{"compound": "adsorbed indium cluster of 2 atoms on single-layer MoSe2", "system": "minimum-energy configuration found, non-reacted with the surface", "method": "GGA-PBEsol", "remark": "the same calculation in r2SCAN+rVV10 missed its lab check", "binding energy per atom relative to isolated adatoms (positive = bound) [eV]": 0.18, "energy to remove one atom from the cluster as an isolated adatom [eV]": 0.37, "mean adsorption energy per atom relative to free atoms (positive = exothermic) [eV]": 1.39}
{"compound": "InP (111)A (clean, 2x2 reconstruction)", "system": "reaction As2(g) → As2* (adsorption of a growth species), slab model with a 1.80 nm² lateral cell", "method": "RPBE//r2SCAN+rVV10", "remark": "not checked against measurements", "energy change on adsorption ΔE [eV]": -0.70}
{"compound": "NH2 adsorbed on Rh(111) precovered with 1.9 (MeCp) per nm²", "system": "1.57 nm² cell", "method": "rev-vdW-DF2", "remark": "this method missed its lab check on clean surfaces; the clean surface's cell may differ in width", "shift in adsorption energy vs. the clean surface (positive if weaker) [eV]": 0.18}
{"compound": "H-terminated Si(111) (one H per surface Si atom)", "system": "etch step (*Si)2SiI2 + I2(g) → (*Si)SiI3 + *SiI (I2 breaking the Si-Si back bond; once the site has reacted with 1 HI), simulation box with 1.15 nm² in-plane area", "method": "HSE06-D3(BJ)//r2SCAN+rVV10 with a ωB97M-V cluster correction", "remark": "not checked against measurements; a ligand bridges two atoms, which the equation doesn't show; other bonds change too", "product energy minus the sum of the isolated reactant energies [eV]": 1.18}
{"compound": "single Nb adatom on bare C54-TiSi2(001)", "system": "including reactions with the surface", "method": "RPBE", "remark": "the same calculation in r2SCAN+rVV10 missed its lab check; may include a change of the surface itself; it reacts with the surface, and a lower structure may well be missing; the thin slab distorts; the surface is metastable, as it has a lower form", "binding energy relative to the free atom (positive = bound) [eV]": 7.85}
{"compound": "amorphous In-Ga-Zn oxide (In:Ga:Zn = 1:2:1)", "system": "In atom (bonded to 5 O and 1 H; to 5 O without the defect; 2.29 Å from the defect) at an O vacancy holding one H (charge -1; as H on metal; the missing O was bonded to 2 In and 1 Ga; nearest metals Zn at 1.6 Å, Ga at 1.7 Å, In at 2.3 Å, In at 2.5 Å and In at 3.7 Å)", "method": "r²SCAN", "remark": "such values missed their lab check, which had only other elements; a learned potential made the glass; metals trap two of the electrons, and in HSE06 such forms are almost never as stable as charge +1", "C_Q(¹¹⁵In) [MHz]": 232, "quadrupolar asymmetry parameter ηQ": 0.51}
{"compound": "non-crystalline Ga2O3", "system": "O atom (bonded to 3 Ga; 3.39 Å from the defect) at an O vacancy (charge 0; the missing O was bonded to 4 Ga; nearest metals Ga at 2.0 Å, Ga at 2.1 Å, Ga at 2.3 Å, Ga at 2.3 Å and Ga at 3.1 Å)", "method": "r²SCAN", "remark": "such values missed their lab check; a learned potential made the glass", "¹⁷O quadrupole coupling constant (C_Q) [MHz]": 2.88, "quadrupolar asymmetry parameter ηQ": 0.42}
{"compound": "parallel bilayer of CdI2-type ZnBr2 on HfSe2 sliding from AbC AbC to AbC BcA stacking", "system": "stacking notation starts at the bottom, capitals mark anions, common in-plane lattice imposed on the layers", "method": "rev-vdW-DF2", "remark": "not checked against measurements; sensitive to the choice of valence shells", "Eb in AbC AbC stacking [meV/Å^2]": 16.13, "sliding barrier out of AbC AbC stacking [meV per unit cell]": 18.78, "energy barrier per unit area for interlayer sliding away from AbC AbC stacking [meV/Å^2]": 1.552, "interlayer sliding barrier out of the AbC BcA stacking [meV per unit cell]": 7.21, "maximum interlayer shear stress for sliding out of AbC AbC stacking [MPa]": 318}
{"compound": "zinc blende GeSi", "space_group": "F-43m", "system": "Ta-for-Si substitution (Ta(Si)), ordered model, q = +1, Ta relaxed off-site, interstitial–vacancy-like geometry", "method": "HSE06 (partly with r2SCAN force constants) + T-matrix", "remark": "not checked against measurements; from a small supercell, whose images affect the defect strongly; the real, disordered material conducts heat much less well", "lowest resonant phonon-scattering frequency, sharp or broad, from the scattering phase shifts [THz]": 2.1}
{"compound": "amorphous In-Ga-Zn oxide (In:Ga:Zn = 1:3:6)", "system": "O atom (bonded to 1 In, 1 Ga and 1 Zn; 3.62 Å from the defect) at interstitial H (charge +1; as a hydroxyl; nearest metals Ga at 2.2 Å, Zn at 2.3 Å, Zn at 2.3 Å, Zn at 2.7 Å and Zn at 2.8 Å)", "method": "HSE06 on r2SCAN geometries", "remark": "such values missed their lab check; a learned potential made the glass; includes a lasting rearrangement of the glass; the sign means little, as η is near 1", "¹⁷O quadrupole coupling constant (C_Q) [MHz]": 4.57}
{"compound": "the reaction CH3NC(CH3)NCH2* → CH3NC(CH2)NCH2* + H* on Al/Cu-terminated η2-CuAl(001) (axes b < c < a)", "method": "rev-vdW-DF2", "remark": "not checked against measurements", "ΔE_rxn (species adsorbed separately) [eV]": 0.75}
{"compound": "TiN/o-Hf0.5Zr0.5O2/TiN stack in short circuit ((001)-oriented Pca2_1 film, Ti-terminated (111) electrodes)", "system": "8 cation planes thick, ordered alloy, rock-salt TiN strained to fit the film, abrupt single-domain model, polarization counted from cubic fluorite, with V in place of all the outermost cations and 1/2 O added for each outermost cation at its top interface, polarized toward the top interface", "method": "RPBE on r2SCAN+rVV10 geometries", "remark": "not checked against measurements; sensitive to spin; the reference film became distorted at an interface", "Φn(top interface) − Φn(stoichiometric top interface) [eV]": 1.41}